Calculated properties

AM05 run on Ru2Co5 (R-3m), (10-11) slab, 11.0 Å thick film finished: net magnetic moment = 1.17 μB/atom
HSE06 hybrid DFT run on Rb2TaF2Br4 (C2/m), (110) slab, 11.9 Å thick film finished: computed band gap = 0.00 eV
DFT-LDA run on ordered Li4OBr1.5Cl0.5 (Amm2) finished: volume = 13.5 Å³/atom
HSE06 hybrid DFT run on Nb4NiInC2 (P-6m2), substitutional Co on the Ni site, 1 of 4 replaced finished: density of states within about 0.4 eV of the Fermi level = 0.359 states/eV per atom
r2SCAN meta-GGA run on V4Mo3Co (P4/mmm), substitutional W on the Mo site (8-fold site), 1 of 12 replaced finished: density of states within about 0.4 eV of the Fermi level = 0.796 states/eV per atom, spin polarisation near the Fermi level = 20.67 %, net spin moment of the cell = 5.752 μB, largest spin moment on one atom = 1.516 μB
DFT (PBEsol) run on LaCoAl (P21/c), (100) slab, 9.4 Å thick film finished: work function = 2.80 eV
r2SCAN-L run on GaBPSb (P3m1), substitutional Si on the P site, 1 of 9 replaced (remark: doubtful) finished: substitution energy = 1.23 eV
r2SCAN+rVV10 run on NiCu2Al (I-4m2), (100) slab, 5.4 Å thick film finished: surface energy = 2.19 J/m2